DFT results

MgW$_2$MoN$_6$ [P6$_3$/mmc] was studied in r2SCAN, where its magnetization M equals 0.0 μB per atom.

Within r2SCAN, K$_2$Na$_3$B$_3$ [P$\bar{4}$m2] is found to have a magnetization M of 0.0 μB per atom.

Within r2SCAN, the (001) surface of Zr6N7 [Cmcm] is found to have a work function Φ of 3.6 eV.

Ru$_2$Pd$_3$Sb$_5$ [P6$_3$/mmc] (NM calculation) was studied in r²SCAN+rVV10, where its heat of formation equals -0.3 eV per atom.

Within r2SCAN, MoCo [Cmme] (remark: the magnetic order is undecided) is found to have a magnetization M of 1.0 μB per atom.

Within r2SCAN, an AlVO4-type aluminum phosphate(01$\bar{1}$) slab [P$\bar{1}$] is found to have a valence band maximum below the vacuum level of 7.2 eV.

Y$_2$(CN$_2$)$_3$ (yttrium carbodiimide) [C2/m] was studied in HSE06, where its computed band-gap energy equals 3.6 eV.

orthorhombic ZnGeN2 [Pna21] was studied in HSE06, where its heat of formation equals -0.3 eV per atom.